Computed values

GaLi$_3$GeO$_5$ (Pna2$_1$)
functional: DFT-r2SCAN
bulk-to-shear modulus ratio: 1.78
v$_l$: 6.22 km/s
transverse sound velocity: 3.52 km/s
average sound speed v$_{avg}$: 3.92 km/s
Debye characteristic temperature: 531 K
κ$_{ph}$,min: 1.5 W m-1 K-1

Pt$_4$Sc$_7$Y$_3$ (C2/m)
functional: DFT-r2SCAN
net spin magnetisation including spin-orbit coupling: 2.70 μB per formula unit

MoO2-type TcO$_2$
functional: DFT-r2SCAN
average electron effective mass: 2.40 m0

NiP2O7 (C2)
functional: r2SCAN+U
hole eff. mass (17° from a): 2.9 m0
hole effective mass m$_h$* at 17° from the (001) normal: 5.8 m0
b-axis hole mass m$_h$,b: 26 m0

MnLiF$_4$ (I4$_1$md)
functional: r2SCAN+U
electron density-of-states effective mass: 17 m0
effective density of states in the conduction band at 300 K: 1.7e+21 cm^-3
separation between the lowest conduction band and the next one of the same spin: 0.00 eV
energy separation to the opposite-spin conduction band minimum: 1.90 eV
hole effective mass: 3.9 m0
hole density-of-states effective mass: 2.5 m0

InEuGe$_2$O$_7$ (C2)
functional: DFT-r2SCAN
on-site magnetic moment m_Eu: 5.93 μ_B

ZnSbF$_6$ (R$\bar{3}$)
functional: DFT-r2SCAN
V$_{zz}$(Zn): -0.47 ×10²¹ V/m²
Zn quadrupolar asymmetry parameter η$_Q$: 0.00
magnitude of the Zn quadrupole coupling constant: 1.38 MHz
frequency of the uppermost Zn NQR line: 0.415 MHz
V$_{zz}$(Sb): -0.86 ×10²¹ V/m²
Sb quadrupolar asymmetry parameter η$_Q$: 0.00

Sc3Cu2In3 (P-62m)
functional: DFT-r2SCAN
plasma energy: 4.15 eV
root-mean-square Fermi velocity: 5.08 ×10⁵ m/s
figure of merit ρ$_{0λ}$: 14.9 ×10⁻¹⁶ Ω m²
smallest intraband plasma frequency: 3.19 eV
largest principal value of ω$_p$: 5.60 eV
resistivity–mean free path product along the best axis: 8.28 ×10⁻¹⁶ Ω m²

LuCu6O8Br (Fm-3m)
functional: DFT-r2SCAN
plasma energy: 1.28 eV
root-mean-square Fermi velocity: 2.52 ×10⁵ m/s
figure of merit ρ$_{0λ}$: 78.1 ×10⁻¹⁶ Ω m²
transport spin polarization: 100 %

AuPd$_2$Nb (Pmmn)
functional: DFT-r2SCAN
average Bader volume of Nb: 13.0 Å3
average Bader volume of Pd: 16.2 Å3
average Bader volume of Au: 18.4 Å3

Zn$_2$PdY$_2$ (C2/m)
functional: DFT-r2SCAN
spectral width of the hyperbolic regime: 0.00 eV
absorptive part ε$_2$ of the interband dielectric function averaged from 800 to 2500 nm: 49

SnTi$_6$N (R$\bar{3}$m)
functional: DFT-r2SCAN
ρλ along the worst axis: 33.9 ×10⁻¹⁶ Ω m²

TiNiO$_3$ (P1)
functional: r2SCAN+U
electron mass in a direction 7° away from the perpendicular to the b–c plane: 7.6 m0
electron effective mass at 12° from the b axis: 13 m0
m$_e$* at 7° from c: 23 m0

Hf$_4$BN$_3$ (Pm$\bar{3}$m)
functional: DFT-HSE06
calculated band gap: 0.00 eV

Sn$_3$Pd$_{12}$Hf (P4/mmm)
functional: DFT-r2SCAN
interband contribution to ε$_2$ at 0.5 eV: 41
interband contribution to ε$_2$ at 0.75 eV: 43
interband contribution to ε$_2$ at 1 eV: 42
interband contribution to ε$_2$ at 1.25 eV: 43
interband contribution to ε$_2$ at 1.5 eV: 41
interband contribution to ε$_2$ at 2 eV: 33

LiBS$_3$ (Pnma)
functional: DFT-HSE06
calculated band gap: 2.35 eV